Calculated properties

Stillinger-Weber (force field) gives ordered Cd0.75Zn0.25S in P-43m (sheared by +3% between the [001] and [110] axes) a strain energy per atom of 2.859 meV per atom and a shear stress of 1.295 GPa.
PBEsol predicts that Cd2ZnS2Se in I-4m2 ((001) plane strained biaxially by +1%) has a strain energy per atom of 0.678 meV per atom and an average in-plane normal stress (+ tensile, − compressive) of 0.543 GPa.
SevenNet-0 (machine-learned potential) gives BaCaTi2O6 in Fm-3m ((111) plane strained biaxially by -1.5%) a strain energy per atom of 6.001 meV per atom and an average in-plane normal stress (+ tensile, − compressive) of -5.229 GPa.
r²SCAN predicts that rock-salt ScN in Fm-3m (+3.38% shear strain between [110] and [001]) has a strain energy per atom of 7.294 meV per atom and a shear stress of 6.022 GPa.
LDA predicts that hexagonal H2CdO2 ((0001) plane strained biaxially by -2.4%) has a strain energy per atom of 5.637 meV per atom and an average in-plane normal stress (+ tensile, − compressive) of -4.280 GPa.
EAM (force field) predicts that Co2PtCu4 in R3m ((0001) plane strained biaxially by -2.4%) has a strain energy per atom of 13.51 meV per atom and an average in-plane normal stress (+ tensile, − compressive) of -8.021 GPa.
PBEsol gives BaCd2CSe in P3m1 (-1% biaxial strain in the (0001) plane) a strain energy per atom of 1.601 meV per atom and an average in-plane normal stress (+ tensile, − compressive) of -1.066 GPa.
LDA predicts that BiSbTe3 in P2_1/m ((001) plane strained biaxially by -0.5%) has a strain energy per atom of 0.327 meV per atom and an average in-plane normal stress (+ tensile, − compressive) of -0.341 GPa.
GFN1-xTB (tight binding) predicts that zinc-blende InAs in F-43m (+1% biaxial strain in the (001) plane) has a strain energy per atom of 0.712 meV per atom and an average in-plane normal stress (+ tensile, − compressive) of 0.400 GPa.
GFN1-xTB (tight binding) predicts that Al4P2AsSb in Pmm2 (+1% uniaxial deformation along [010]) has a strain energy per atom of 0.606 meV per atom and a uniaxial stress (tension positive) of 0.864 GPa.
r²SCAN gives ZnCd5Te6 in P31m ((0001) plane strained biaxially by -1%) a strain energy per atom of 1.980 meV per atom and an average in-plane normal stress (+ tensile, − compressive) of -0.795 GPa.
LDA gives In3GaSbAs3 in Pmm2 ((001) plane strained biaxially by -1%) a strain energy per atom of 1.413 meV per atom and an average in-plane normal stress (+ tensile, − compressive) of -0.827 GPa.